Computed values

Crystal	Space group	System	Theory	Remark	Result
cubic Cu3In7	#229	-	r2SCAN meta-GGA	-	electronic DOS in a window of about ±0.4 eV centered on the Fermi energy 0.374 states/eV per atom
cubic Ni3Bi2Se2	#199	neutral Ni on the Se site, periodic cell with 28 atoms	HSEsol	-	electronic DOS in a window of about ±0.4 eV centered on the Fermi energy 0.300 states/eV per atom
trigonal YbZn2As2	#164	neutral vacant Yb site, periodic cell with 30 atoms	DFT (PBEsol)	doubtful	electronic DOS in a window of about ±0.4 eV centered on the Fermi energy 2.413 states/eV per atom
cubic Zr2Co6B	#225	neutral vacant Zr site, periodic cell with 36 atoms	r2SCAN meta-GGA	-	electronic DOS in a window of about ±0.4 eV centered on the Fermi energy 0.600 states/eV per atom; spin polarization P close to the Fermi level -70.66 %; net spin magnetic moment per cell 15.08 μB; maximum site-projected spin moment 0.957 μB
monoclinic CuGaSn3O8	#8	neutral vacant O site (site 4 of 6), periodic cell with 26 atoms	r2SCAN meta-GGA	-	electronic DOS in a window of about ±0.4 eV centered on the Fermi energy 0.211 states/eV per atom
Ag3ZnIn3	P63/mmc	-	HISS	-	electronic DOS in a window of about ±0.4 eV centered on the Fermi energy 0.292 states/eV per atom
rhombohedral V3C2	#167	neutral vacant C site, periodic cell with 40 atoms	DFT (PBEsol)	-	electronic DOS in a window of about ±0.4 eV centered on the Fermi energy 0.576 states/eV per atom
LaIrGe2Si	I4mm	neutral Si-on-Ge antisite, 25-atom cell	DFT (PBEsol)	-	electronic DOS in a window of about ±0.4 eV centered on the Fermi energy 0.323 states/eV per atom
monoclinic Y2NiGe6	#6	Hf atom occupying an Y lattice site (10-fold site), substitution level 1/8	HSE06 hybrid DFT	-	electronic DOS in a window of about ±0.4 eV centered on the Fermi energy 0.205 states/eV per atom
triclinic BaAg2Bi2	#2	Pb atom occupying an Ag lattice site (6-fold site), substitution level 1/12	r2SCAN meta-GGA	-	electronic DOS in a window of about ±0.4 eV centered on the Fermi energy 0.315 states/eV per atom
trigonal V4CP2N	#164	neutral N on the P site, periodic cell with 32 atoms	r2SCAN meta-GGA	-	electronic DOS in a window of about ±0.4 eV centered on the Fermi energy 0.596 states/eV per atom
hexagonal Y3O	#182	neutral vacant Y site, periodic cell with 24 atoms	HSE06 hybrid DFT	-	electronic DOS in a window of about ±0.4 eV centered on the Fermi energy 0.878 states/eV per atom
tetragonal Pd2Au2Bi	#127	Ni atom occupying an Au lattice site, substitution level 1/12	r2SCAN meta-GGA	-	electronic DOS in a window of about ±0.4 eV centered on the Fermi energy 0.466 states/eV per atom; spin polarization P close to the Fermi level -11.30 %
hexagonal LaYNi4Ga2	#187	neutral La on the Ni site (next to 3 Ga, 1 La, 3 Ni and 3 Y), periodic cell with 32 atoms	DFT (PBEsol)	-	electronic DOS in a window of about ±0.4 eV centered on the Fermi energy 0.674 states/eV per atom
MnPd2Au	P4/mmm	Mg substituting for Mn, 25% Mg	HSE06 hybrid DFT	-	electronic DOS in a window of about ±0.4 eV centered on the Fermi energy 0.263 states/eV per atom; spin polarization P close to the Fermi level -5.08 %; net spin magnetic moment per cell 13.92 μB; maximum site-projected spin moment 4.531 μB
hexagonal CaCo6As4	#187	Rh atom occupying a Co lattice site (11-fold site), substitution level 1/18	r2SCAN meta-GGA	-	electronic DOS in a window of about ±0.4 eV centered on the Fermi energy 0.659 states/eV per atom